optB86b-vdW on r²SCAN geometries predicts that Nb_Si in cubic Ni₃Si (trinickel silicide) (space group Pm3̄m) (remark: not checked against measurements) has a heat of solution of niobium (references: bulk Nb and bulk Si) of 0.90 eV.
PBEsol on r²SCAN geometries gives Cu_Ta in hexagonal TaN (tantalum(III) nitride) (space group P6̄2m) (the lowest of the inequivalent sites, rich limits set by the pure elements or spontaneous vacancies, ignoring other compounds) (remark: not checked against measurements; may not be converged with the cell's size) a heat of solution of bulk copper at the Ta-rich limit of 3.40 eV and a heat of solution of bulk copper at the N-rich limit of 0.71 eV.
PBEsol on r²SCAN geometries predicts that Nb_Os in hexagonal Os (osmium) (space group P6₃/mmc) (remark: not checked against measurements) has a solution energy of Nb relative to bulk Nb of -0.49 eV.
r²SCAN+rVV10 on r²SCAN geometries predicts that an additional molybdenum atom in the amorphous La₂Si₂O₇ matrix (charge +5, Fermi level at mid-gap, mean over cells' lowest sites) (remark: not checked against measurements; a learned potential made the glass) has a solution energy relative to bulk Mo of 0.39 eV and a solution energy relative to an isolated Mo atom of -5.59 eV.
r²SCAN on r²SCAN+rVV10 geometries gives one N2 molecule in Al₃O₃N (amorphous) (at one cell's lowest site, centred 2.53 Å from the nearest atom of the undisturbed glass, closest contact N to O 2.59 Å) (remark: not checked against measurements; a learned potential made the glass; bonds of the glass change; for the intact gas, which may also react with the glass) an insertion energy (from the gas phase, negative when bound) of 1.40 eV.
DD-PBE0 on r²SCAN geometries gives an additional rhodium atom in the amorphous Na₂Si₂O₅ matrix (charge +1, Fermi level at mid-gap, mean over cells' lowest sites) (remark: not checked against measurements; a learned potential made the glass) a solution energy relative to an isolated Rh atom of -2.93 eV.
optB86b-vdW on r²SCAN geometries predicts that Liᵢ in hexagonal Ti₂AlC (space group P6₃/mmc) (remark: not checked against measurements; a structure wasn't relaxed in its final electronic state) has a solution energy of Li relative to bulk Li of 1.09 eV.
RPBE on r²SCAN geometries predicts that In_Ta in cubic TaC (tantalum(IV) carbide) (space group Fm3̄m) (remark: not checked against measurements) has a heat of solution of indium (references: bulk In and bulk Ta) of 5.19 eV.
optB86b-vdW on r²SCAN geometries gives La on Ni's site in NiAl (space group Pm-3m) (remark: not checked against measurements; may not be converged with the cell's size) a heat of solution of lanthanum (references: bulk La and bulk Ni) of 5.59 eV.
r²SCAN gives In_Ti in orthorhombic TiSi (titanium monosilicide) (space group Pnma) (remark: not checked against measurements) a heat of solution of indium (references: bulk In and bulk Ti) of 4.28 eV.
r²SCAN gives Ge on Si's site in NbSi2 (space group P6222) (remark: not checked against measurements) a heat of solution of germanium (references: bulk Ge and bulk Si) of 0.42 eV.
r²SCAN gives an additional rhodium atom in the amorphous Al₂SiO₅ matrix (charge +1, Fermi level at mid-gap, mean over cells' lowest sites) (remark: not checked against measurements; a learned potential made the glass) a solution energy relative to bulk Rh of 2.78 eV and a solution energy relative to an isolated Rh atom of -2.63 eV.
RPBE on rescaled r²SCAN geometries gives S trapped at a vacancy of Si in IrSi (space group Pnma) (S next to 6 Ir and 2 Si, including the vacancy's formation, S taken from S2 gas, removed Si referred to the pure element) (remark: not checked against measurements) a heat of solution without zero-point correction of 1.52 eV and a heat of solution with the ZPE correction calculated in r2SCAN of 1.56 eV.
r²SCAN predicts that a vanadium dopant on a Ti site in tetragonal Ti₂N (dititanium nitride) (space group P4₂/mnm) (rich limits set by the pure elements or spontaneous vacancies, ignoring other compounds) (remark: not checked against measurements) has a heat of solution of bulk vanadium at the Ti-rich limit of 0.69 eV and a heat of solution of bulk vanadium at the N-rich limit of -1.51 eV.
r²SCAN gives interstitial F in Ta4N5 (space group I4/m) (most stable site, F next to 6 N and 3 Ta, F taken from F2 gas) (remark: not checked against measurements) a heat of solution without zero-point correction of -0.02 eV and a dissolution energy including zero-point vibrational energy of 0.03 eV.
PBEsol on r²SCAN geometries gives Sb_Pd in hexagonal Pd₂Si (dipalladium silicide) (space group P6̄2m) (the lowest of the inequivalent sites, rich limits set by the pure elements or spontaneous vacancies, ignoring other compounds) (remark: not checked against measurements) a heat of solution of bulk antimony at the Pd-rich limit of 2.02 eV and a heat of solution of bulk antimony at the Si-rich limit of 0.88 eV.
HSE06 on r²SCAN geometries gives an additional potassium atom in the amorphous Al₃O₃N matrix (charge +1, Fermi level at mid-gap, mean over cells' lowest sites) (remark: not checked against measurements; a learned potential made the glass; the glass settled further in some cells) a solution energy relative to an isolated K atom of -0.95 eV.
r²SCAN+rVV10 on r²SCAN geometries predicts that an additional hafnium atom in the amorphous HfO₂ matrix (charge +4, Fermi level at mid-gap, mean over cells' lowest sites) (remark: not checked against measurements; a learned potential made the glass; the glass settled further in some cells) has a solution energy relative to bulk Hf of -4.78 eV and a solution energy relative to an isolated Hf atom of -11.47 eV.
r²SCAN+rVV10 gives one triplet O2 molecule in MgSiO₃ (amorphous) (at one cell's lowest site, centred 2.44 Å from the nearest atom of the undisturbed glass, closest contact O to Mg 2.62 Å) (remark: not checked against measurements; a learned potential made the glass; bonds of the glass change; the search can miss sites where the gas takes an electron or reacts) an insertion energy (from the gas phase, negative when bound) of -0.10 eV and a solution-energy zero-point correction ΔE_ZPE of 0.04 eV.
r²SCAN predicts that Cᵢ in cubic Ag (metallic silver) (space group Fm3̄m) (most stable site, C next to 6 Ag, C taken from diamond) (remark: this method missed its lab check on heats of solution) has a heat of solution without zero-point correction of 4.12 eV.
r²SCAN gives an extra Co atom in organosilicate glass (SiCOH) with CH2 as a quarter of its bridges (charge -1, Fermi level at mid-gap, mean over cells' lowest sites) (remark: not checked against measurements; the glass is a bond-switching model) a solution energy relative to bulk Co of 4.18 eV and a solution energy relative to an isolated Co atom of -0.44 eV.
PBEsol on r²SCAN geometries predicts that an additional palladium atom in the amorphous Ru₇₀Ta₃₀ matrix (relaxed from the largest voids, mean over sites) (remark: not checked against measurements; a learned potential made the glass) has a solution energy relative to bulk Pd of 0.10 eV.
RPBE on r²SCAN geometries predicts that Re_Al in tetragonal NbAl₃ (niobium trialuminide) (space group I4/mmm) (the lowest of the inequivalent sites, rich limits set by the pure elements or spontaneous vacancies, ignoring other compounds) (remark: not checked against measurements) has a heat of solution of bulk rhenium at the Nb-rich limit of 1.42 eV and a heat of solution of bulk rhenium at the Al-rich limit of 1.98 eV.
PBEsol on r²SCAN geometries predicts that Y_W in hexagonal WC (tungsten monocarbide) (space group P6̄m2) (remark: not checked against measurements; may not be converged with the cell's size) has a heat of solution of yttrium (references: bulk Y and bulk W) of 3.98 eV.